Computed values

Q: What does rev-vdW-DF2 give for CH2C(CH2)NC(CH3)NCCH2 adsorbed on Ni-terminated δ-Ni2Si(100) (axes b < a < c)?
A: The net Bader charge of the adsorbate is -1.23 e, the work function change upon adsorption at one adsorbate per 1.05 nm² is -0.95 eV and the wavenumber of the stiffest harmonic adsorbate mode is 3115 1/cm.

Task: estimate the HSE06 (partly with r²SCAN force constants) + T-matrix and Boltzmann transport result for a gold atom occupying an indium lattice site in zinc-blende indium phosphide in F$\bar{4}$3m (neutral charge state, spin moment 2 μ$_{B}$, defect density 1×10²⁰ cm⁻³) (remark: the same calculation in r2SCAN missed its lab check; leaves out scattering by the defect's spin or reorientation; from a small supercell, whose images affect the defect strongly).
Answer: average inverse relaxation time for phonon-defect scattering at 0.5 THz (mass term only) 0.026 ns⁻¹, average inverse relaxation time for phonon-defect scattering at 1 THz (mass term only) 0.75 ns⁻¹, average inverse relaxation time for phonon-defect scattering at 1.5 THz (mass term only) 17 ns⁻¹, average inverse relaxation time for phonon-defect scattering at 2 THz (mass term only) 29 ns⁻¹ and average inverse relaxation time for phonon-defect scattering at 3 THz (mass term only) 14 ns⁻¹

Q: What does DFT (r2SCAN) give for an O atom (bonded to 2 In and 2 Ga at 1.87 to 2.55 Å) in a-InGaZnO$_{4}$ (low density, 5.53 g/cc) (quenched structure 1, no defects) (remark: such values missed their lab check; a learned potential made the glass; the sign means little, as η is near 1)?
A: The electric quadrupole coupling constant C_Q of the O-17 nucleus is -2.19 MHz and the quadrupolar asymmetry is 0.97.

Q: What does HSE06 (relaxed in HSE06) + transition-state theory with r²SCAN prefactors give for an O vacancy in amorphous In-Zn oxide (In:Zn = 2:1) (168-atom sample no. 6) (remark: a learned potential made the glass; not checked against measurements)?
A: The log10 of the defect diffusion coefficient in cm²/s for charge state +2 at 100 °C is -13.7, the log10 of the defect diffusion coefficient in cm²/s for charge state +2 at 200 °C is -11.1, the log10 of the defect diffusion coefficient in cm²/s for charge state +2 at 300 °C is -9.4 and the log10 of the defect diffusion coefficient in cm²/s for charge state +2 at 400 °C is -8.3.

Q: What does DFT (PBEsol) give for the polar Pca2₁ phase of ZrO$_{2}$ with 12.5 cat.% In and 12.5 cat.% Nb (zero stress, one Zr$_{24}$In$_{4}$Nb$_{4}$O$_{64}$ SQS supercell, coherent switching, oxygen moving across the cation planes, Pbcm pathway) (remark: the same calculation in r2SCAN+rVV10 missed its lab check; real films switch at far lower fields)?
A: The forward-switching intrinsic E$_{c}$, from the steepest gradient of the energy–polarization path is 15.0 MV/cm and the intrinsic coercive field for backward switching, from the steepest slope of the energy path is 13.4 MV/cm.

Task: estimate the ωB97M-V//ωB97X-D3(BJ) result for gaseous SF2 (name: sulfur difluoride).
Answer: IP_ad 9.98 eV and adiabatic EA 1.43 eV

Q: What does transition-state theory on ωB97M-V//r²SCAN+rVV10 give for (dimethylamino)trimethylsilane adsorbed on a-SiO$_{2}$ slab with 4.1 surface OH per nm² (lateral cell area: 1.45 nm²) (remark: not checked against measurements; one patch of a glass that a learned potential made; the slab has a lower form)?
A: The k$_{B}$ T² d ln k$_{des}$/dT for molecular desorption at 250 °C is 0.97 eV, the log10 of the molecular desorption rate constant in s⁻¹ at 150 °C is 6.9, the log10 of the molecular desorption rate constant in s⁻¹ at 250 °C is 9.1, the log10 of the molecular desorption rate constant in s⁻¹ at 350 °C is 10.6 and the log10 of the molecular desorption rate constant in s⁻¹ at 450 °C is 11.6.

Q: What does HSE06 on r²SCAN geometries give for a Ga atom (bonded to 4 O; 2.72 Å from the defect) at an O vacancy (charge 0; the missing O was bonded to 1 In and 2 Ga; nearest metals Ga at 1.6 Å, In at 1.6 Å, Ga at 2.7 Å, Ga at 3.0 Å and In at 3.2 Å) in amorphous indium-gallium oxide (1:1 In:Ga) (remark: such values missed their lab check; a learned potential made the glass)?
A: The C_Q(⁷¹Ga) is -28.2 MHz.

Task: estimate the DFT (r2SCAN) result for an oxygen–silicon defect pair (O$_{N}$–Si$_{N}$) in beta-silicon nitride (charge-state-specific ground-state geometry) (remark: not checked against measurements).
Answer: acceptor ionization energy (0/-) 3.26 eV, pressure coefficient of the energy separation from the VBM up to the (0/-1) level 37 meV/GPa and pressure coefficient of the energy separation from the (0/-1) level up to the CBM -23 meV/GPa

Q: What does transition-state theory on rev-vdW-DF2//r²SCAN+rVV10 give for the reaction Si(nPr)(OMe)3 → Si(nPr)(OMe)2* + OMe* (Si(nPr)(OMe)3 = trimethoxy(propyl)silane) on bare ruthenium(0001) (1.01 nm² periodic slab, gas held at 10 Pa) (remark: this method missed its lab check on sticking probabilities)?
A: The log10 k$_{fwd}$ (k$_{fwd}$ in s⁻¹, adsorbed reactant) at 250 °C is 10.8.

Q: What does HSE06-D3(BJ)//r²SCAN+rVV10 give for the reaction O-[C3H9Si]* + MoCl5 → O-MoCl4* + [C3H9Si]Cl at a full inhibitor layer of (dimethylamino)trimethylsilane (bound by SiMe3(NMe2) + H* → SiC3H9* + C2H7N; 2.5 per nm²) on amorphous Si2N2O with 1.7 NH2, 3.4 OH and 3.4 NH per nm² (1.18 nm² cell) (remark: not checked against measurements; its edge-sharing tetrahedra may be unusually reactive; one patch of a glass that a learned potential made; the slab has a lower form)?
A: The E(separated products) − E(separated reactants) is -0.37 eV.

Q: What does rev-vdW-DF2 on r²SCAN+rVV10 geometries give for one He atom on free-standing graphene with a six-atom hole (one ring) whose 6 rim atoms each carry one H (remark: r2SCAN+rVV10 missed its lab check on the few such cases measured)?
A: The physisorption energy (negative if bound) is -0.024 eV.

Q: What does rev-vdW-DF2 give for substitutional Ti at the Si site 2.6 Å below the Si-terminated (011) surface of MnP-type RhSi (axis convention b < a < c)?
A: The vertical offset of Ti above the highest atoms of the clean substrate is -2.30 Å, the Ti off-centering distance is 0.27 Å, the nearest-neighbor Ti–Rh distance is 2.36 Å, the nearest-neighbor Ti–Si distance is 2.81 Å, the partial charge on Ti from Bader analysis is 1.38 e and the maximum displacement of the host atoms is 0.37 Å.

Task: estimate the DFT (PBEsol) result for the band of the Si-H stretch of SiH3 bonded to Ge (one mode per cell) at the reacting site before the step SiH3* → SiH* + H2(g) (at two bonded surface atoms (Ge-SiH3 and Ge-H)) on Ge(110) with adsorbed H covering the rest of the surface (lateral cell size 1.4 nm²).
Answer: wave number (harmonic) 2161 1/cm

Q: What does scalar-relativistic PBE0 give for the Si + W system (two neutral atoms in free space) (head-on approach along the lowest potential curve found, at the stated c.m. energy) (remark: not checked against measurements)?
A: The closest-approach distance at 300 eV is 0.795 Å, the closest-approach distance at 1000 eV is 0.562 Å and the closest-approach distance at 3000 eV is 0.3933 Å.

Q: What does scalar-relativistic r²SCAN give for the He + Pb system (two neutral atoms in free space) (different orbitals for different spins, lowest state found)?
A: The net unpaired electron count at an internuclear distance of 0.1 Å is 2, the net unpaired electron count at an internuclear distance of 0.125 Å is 2, the net unpaired electron count at an internuclear distance of 0.15 Å is 2, the net unpaired electron count at an internuclear distance of 0.2 Å is 2, the net unpaired electron count at an internuclear distance of 0.25 Å is 2 and the net unpaired electron count at an internuclear distance of 0.3 Å is 2.

Q: What does HSE06 on r²SCAN geometries give for an O atom (neighbours Ga at 1.82 Å (which has 4 O), Zn at 1.87 Å (4 O), Ga at 1.88 Å (3 O); 3.06 Å from the defect) at an O vacancy (charge 0; the missing O was bonded to 3 Ga; nearest metals Ga at 1.4 Å, Ga at 1.7 Å, Ga at 1.9 Å, Zn at 3.5 Å and Zn at 3.5 Å) in amorphous In-Ga-Zn oxide (In:Ga:Zn = 1:3:2) (remark: such values missed their lab check; a learned potential made the glass)?
A: The electric quadrupole coupling constant C_Q of the O-17 nucleus is 4.77 MHz and the quadrupolar asymmetry is 0.31.

Q: What does r²SCAN on HSE06 geometries give for a fluorine atom occupying a carbon lattice site in 4H-silicon carbide in P6$_{3}$mc (4H polytype, charge 0, spin 1/2, on the quasi-cubic site of C, about Cs symmetry, nucleus: F with 1 Si at 1.65 Å, part of the defect, 2.27 Å from the atom with the most spin)?
A: The atomic spin population (Voronoi partitioning) is 0.018 electrons.

Q: What does LAK on r²SCAN geometries give for InGaZnO$_{4}$ (R3m) containing 3.1×10²¹ cm⁻³ of Ge_Ga defects (25% of Ga sites) (Ga/Zn layer-ordered crystal, periodic neutral dopants, pristine r2SCAN cell, no SOC) (remark: not checked against measurements; the Fermi level is uncertain)?
A: The Fermi level position above the CBM is 1.924 eV.

Q: What does PBE0-D3(BJ)//ωB97X-D3(BJ) give for the gas-phase dissociative electron attachment e⁻ + Si(allyl)F3 → Si(allyl)F2 + F⁻ (remark: not checked against measurements)?
A: The thermochemical onset at 0 K is 3.21 eV.

Task: estimate the DFT (r2SCAN) result for gallium diffusing interstitially in alpha-aluminum oxide (path: the lowest for long-range travel, charge +3) (remark: not checked against measurements).
Answer: activation energy for migration 2.84 eV

Task: estimate the CCSD(T)//ωB97X-D3(BJ) result for the gas-phase dissociative electron attachment e⁻ + CH2FCF3 → CF3 + CH2F⁻ (parent molecule: 1,1,1,2-tetrafluoroethane) (remark: not checked against measurements).
Answer: thermochemical onset at 0 K 3.99 eV

Q: What does r²SCAN+rVV10 give for adsorption structure of NH$_{3}$ on bare, non-hydroxylated m-ZrO$_{2}$(001) (molecular adsorption, coverage 0.93 nm⁻²) (remark: the surface is metastable, as it has a lower form)?
A: The deformation energy of the substrate is 0.17 eV, the adsorbate distortion energy is 0.01 eV, the interaction energy of the deformed adsorbate and surface is -1.69 eV, the E$_{ads}$,nl (nonlocal dispersion part of the adsorption energy) is -0.16 eV, the ΔZPE_ads is 0.12 eV and the maximum adsorbate vibrational wavenumber (harmonic approximation) is 3542 1/cm.

Task: estimate the transition-state theory on r²SCAN+rVV10 (no better than guessing on published processes) result for the initial uptake of tricarbonyl(1,3-cyclohexadiene)ruthenium after the inhibitor butanethiol (100 Pa; a full layer wherever it stays) on adsorbate-free TiN(100) versus a-Si$_{3}$N$_{4}$ with coverages of 4.3 NH$_{2}$ nm⁻² and 4.3 NH nm⁻² (P$_{prec}$ = 10 Pa) (remark: this method missed its lab check on sticking probabilities; first steps on ideal surfaces, not a film's selectivity; one patch of a glass that a learned potential made; the slab has a lower form; this approach missed its lab check on selectivity; uptake on TiN(100) is rough).
Answer: decades of uptake selectivity, TiN(100) over Si$_{3}$N$_{4}$, at 150 °C -50.0, decades of uptake selectivity, TiN(100) over Si$_{3}$N$_{4}$, at 250 °C -40.6 and decades of uptake selectivity, TiN(100) over Si$_{3}$N$_{4}$, at 350 °C -34.3

Q: What does DD-PBE0 on HSE06 geometries give for a carbon–vacancy defect pair (C$_{N}$–V$_{N}$) in wurtzite aluminum nitride (charge +1, spin 1/2, about Cs symmetry, nucleus: Al with 3 N at 1.90 to 1.92 Å and 1 C at 1.99 Å, 5.98 Å from the atom with the most spin) (remark: the isotropic part lacks core polarization)?
A: The ²⁷Al Fermi contact coupling A$_{iso}$ is 29.1 MHz and the axial hyperfine coupling constant b of ²⁷Al with A∥ = a + 2b is 3.83 MHz.

Q: What does r²SCAN+rVV10 give for an isolated Al adatom on single-layer MoS$_{2}$ (prior to any reaction with the substrate) (remark: this method missed its lab check)?
A: The adatom adsorption energy vs. free atom, sign chosen so that positive means bound is 1.53 eV.

Q: What does HSE06 ΔSCF on r²SCAN+rVV10 geometries give for a surface Si atom (bonded to 3 Si, and to Cl of the adsorbate; level with the adsorbate-free surface's top heavy atom) beside the adsorbed product of the step Si-H* + MoCl5 → Si-Cl* + MoHCl4 on dimerized Si(100) (2×1) with a monolayer of H, one on each dimer atom (θ = 0.85 nm⁻²) (remark: the product may have lower forms)?
A: The Si 2p3/2 XPS binding energy referred to the vacuum level of the surface before adsorption and calibrated to a single measured peak is 104.90 eV and the XPS chemical shift of Si 2p3/2 from the substrate component is 0.99 eV.

Q: What does DFT (r2SCAN) give for body-centered cubic Mo(110) with one adsorbed Al atom in each surface cell (surface cell area 112 Å²)?
A: The d(Mo–Al), mean over bonds between added atoms and substrate is 2.72 Å.

Q: What does DFT (r2SCAN) give for the fluorine-on-oxygen substitutional defect in amorphous indium-gallium-zinc oxide (In:Ga:Zn molar ratio of 1:1:4) (O site originally coordinated by two Ga (1.85, 1.85 Å) and one Zn (1.92 Å), Fermi level at the CBM, referenced to ½F$_{2}$ and ½O$_{2}$) (remark: a learned potential made the glass; not checked against measurements; one site in one model; the ion has left its site, so it's more like an interstitial near a neutral vacancy; includes a lasting rearrangement of the glass)?
A: The formation energy in charge state -1 is 0.90 eV.

Q: What does PBEsol ΔSCF on r²SCAN+rVV10 geometries give for an O atom (bonded to N, and to Al of the surface) of intact adsorbed NO on clean (110) surface of NiAl (θ = 1.08 nm⁻²) (remark: not checked against measurements)?
A: The XPS chemical shift of O 1s vs. O bonded to 2 H in H$_{2}$O(g) (adsorbate-free surface work function added) is -4.27 eV.

Task: estimate the LAK on r²SCAN geometries result for 4H-SiC (P63mc) with Sb on 1.56% of the C sites (7.6×10²⁰ cm⁻³) (periodic array of neutral dopants, site beside 4 Si (hexagonal), at the undoped r2SCAN lattice, site symmetry 3m, no spin-orbit coupling) (remark: not checked against measurements; another form is close in energy, and other methods may prefer it).
Answer: penetration of the Fermi level into the conduction band of the impurity-free host with as many electrons in a uniform positive background 0.285 eV

Task: estimate the LAK on r²SCAN geometries result for an O atom (neighbours Ga at 1.85 Å (which has 3 O), Ga at 1.86 Å (4 O), Ga at 1.94 Å (4 O); 1.86 Å from the defect) at an O vacancy (charge +1; the missing O was bonded to 3 Ga; nearest metals Ga at 1.6 Å, Ga at 1.9 Å, Ga at 2.4 Å, Zn at 3.5 Å and Zn at 3.7 Å) in amorphous gallium-zinc oxide (1:2 Ga:Zn) (remark: a learned potential made the glass; this form is never the stable one in HSE06).
Answer: s-orbital spin population in the atom's PAW sphere 0.009 electrons and p spin population ρ$_{p}$ inside the atom's PAW sphere 0.068 electrons